First-principles data

revPBE predicts that CrAl2N3 (Pmmn) (remark: not the ground state; doubtful: it includes the strain energy of another functional's geometry) has a heat of formation of -0.72 eV per atom.
DFT (PBEsol) gives Ag₂InGaS₄ (I4̄, #82) a bulk modulus B of 68 GPa.
DFT (PBEsol) predicts that a sheet of TaSe2 (-2% biaxial strain in its plane) (remark: without LO-TO splitting) has a highest phonon wavenumber at q = 0 (without LO–TO splitting) of 271 cm^-1.
PET-OMat-S (machine-learned potential) gives MgO (Fm-3m) (-0.8% uniaxial strain along [111]) an E_strained − E_unstrained of 0.608 meV atom⁻¹ and a σ (uniaxial, tension positive) of -2.550 GPa.
DFT (PBEsol) predicts that InAlO₃ (P6₃/mmc, #194) (+0.5% uniaxial strain along [0001]) has a strain averaged over the two transverse directions of -0.152 %.
DFT (PBEsol) gives Ga2InBi3 (P-3m1) a heat of formation of 0.10 eV per atom.
PET-OMat-S+D3(BJ) (machine-learned potential) gives InOBr (Pmmn) (remark: without LO-TO splitting) a highest phonon wavenumber at q = 0 (without LO–TO splitting) of 604 cm^-1.
DFT (PBE) predicts that MnCo₄Ni₃ (P4̄m2, #115) (+2% uniaxial strain along [001]) has a volume per atom of 11.2 Å³ per atom.
r2SCAN meta-GGA gives a freestanding sheet of AuBr (+2% biaxial strain in its plane) an ionization potential (IP) of 5.58 eV.
r2SCAN meta-GGA predicts that YCd₄BiO₄ (P4/mmm, #123) has an elastic constant C44 of 31.09 GPa.
DFT (PBEsol) predicts that W₂Cu₃Co₃ (Amm2, #38) has a volume per atom of 11.8 Å³ per atom.
When unstrained ZnSnO3 (R3c) is measured, the band gap is 3.4 eV. PBE0@PBE predicts that LN-type ZnSnO₃ (-1% uniaxial strain along [11-20]) has a theoretical band gap of 3.81 eV.
DFT (PBE) predicts that LiZnPO4 (I-4) (+2% uniaxial strain along [001]) has a direction-averaged hole mass mh (harmonic mean) of 2.748 mₑ.
DFT (PBE) predicts that rock-salt AgF (+2.25% biaxial strain in the (001) plane, other dimensions held) has an average distance from each atom to its closest neighbor of 2.510 angstrom, a shortest Ag nearest-neighbour distance of 2.510 angstrom and a longest Ag bond length in the first coordination shell of 2.566 angstrom.
DFT (PBEsol) gives HfSiO₄ (Fmmm, #69) (-1.2% biaxial strain in the (100) plane) a direction-averaged hole mass mh (harmonic mean) of 1.892 mₑ, an E_strained − E_unstrained of 2.661 meV atom⁻¹ and a mean in-plane stress (negative in compression) of -1.403 GPa.
r2SCAN meta-GGA gives CoNi₂Si₆ (P3̄m1, #164) (+6.75% shear strain between [1-100] and [0001]) a density of states within about 0.2 eV of the Fermi energy of 0.190 states/eV per atom.